Calculated properties

[r²SCAN+rVV10] CsTlMgBr6 (space group P312, trigonal): splitting of the top two valence bands = 0.00 eV
[r2SCAN meta-GGA] Pd3(AsO4)2 (space group P-1, triclinic): splitting of the top two valence bands = 0.26 eV
[r²SCAN+rVV10] K3CdBr5 (space group I4/mcm, tetragonal): splitting of the top two valence bands = 0.14 eV
[r²SCAN+rVV10] BiSb3Te6 (space group R-3m, rhombohedral): splitting of the top two valence bands = 0.96 eV
[r²SCAN+rVV10] LiAg2VSe4 (space group I-42m, tetragonal): splitting of the top two valence bands = 0.23 eV
[r2SCAN meta-GGA] BaSnTeO6 (space group P312, trigonal): splitting of the top two valence bands = 0.00 eV
[r2SCAN meta-GGA] K2Na2Nd4Nb2O13 (space group C2/c): splitting of the top two valence bands = 0.00 eV
[r²SCAN+rVV10] K2HfCl8 (space group C2/m): splitting of the top two valence bands = 0.03 eV
[r2SCAN meta-GGA] LiTa3Ir4Sb4 (space group I-42m): splitting of the top two valence bands = 0.00 eV
[r2SCAN meta-GGA] KTl2Sc3F12 (space group R-3m, rhombohedral): splitting of the top two valence bands = 0.30 eV
[r2SCAN meta-GGA] RbKSnO3 (space group C2/c, monoclinic): splitting of the top two valence bands = 0.00 eV
[r2SCAN meta-GGA] SrBe2As2 (space group P-3m1): splitting of the top two valence bands = 0.00 eV
[r²SCAN+rVV10] CsPHSe3 (space group C2/m): splitting of the top two valence bands = 0.28 eV
[r²SCAN+rVV10] HgInAlTe2Se2 (space group P1): splitting of the top two valence bands = 0.17 eV
[r²SCAN+rVV10] C3H7N2NaO5 (space group P212121): splitting of the top two valence bands = 0.00 eV
[r²SCAN+rVV10] C8H10Br2N6O2Zn (space group P-1): splitting of the top two valence bands = 0.00 eV
[r²SCAN+rVV10] WMoTe3Se (space group P-6m2): splitting of the top two valence bands = 0.08 eV
[r2SCAN meta-GGA] Cs2TaF7 (space group C2/c, monoclinic): splitting of the top two valence bands = 0.00 eV
[r²SCAN+rVV10] tellurium tetrabromide (space group C2/c, monoclinic): splitting of the top two valence bands = 0.11 eV
[r²SCAN+rVV10] C6H6N4O4 (space group Cc, monoclinic): splitting of the top two valence bands = 0.08 eV
[r2SCAN meta-GGA] Bi6MgO4(AsO4)4 (space group P-1): splitting of the top two valence bands = 0.02 eV
[r2SCAN meta-GGA] Na3BeAlSi2O8 (space group P21212): splitting of the top two valence bands = 0.00 eV
[r2SCAN meta-GGA] strontium carbide (space group C2/m, monoclinic): splitting of the top two valence bands = 0.05 eV
[r²SCAN+rVV10] NH4(HBr)Br (space group Imm2, orthorhombic): splitting of the top two valence bands = 0.01 eV
[r²SCAN+rVV10] Tl2SiSeS2 (space group P-1): splitting of the top two valence bands = 0.13 eV
[r²SCAN+rVV10] GeAt2 (space group P-3m1, trigonal): splitting of the top two valence bands = 0.69 eV
[r²SCAN+rVV10] CsAg3Cl4 (space group Cmmm): splitting of the top two valence bands = 0.62 eV
[r2SCAN meta-GGA] CaAl2TiO6 (space group C2/c): splitting of the top two valence bands = 0.00 eV
[r²SCAN+rVV10] Rb2BaCd2Se4 (space group C2/m): splitting of the top two valence bands = 0.07 eV
[r²SCAN+rVV10] C15H14N2O2 (space group P-1, triclinic): splitting of the top two valence bands = 0.00 eV
[r²SCAN+rVV10] CsCaAsS4 (space group P2_1/m, monoclinic): splitting of the top two valence bands = 0.02 eV
[r2SCAN meta-GGA] NiZr2S4 (space group Cm, monoclinic): splitting of the top two valence bands = 0.15 eV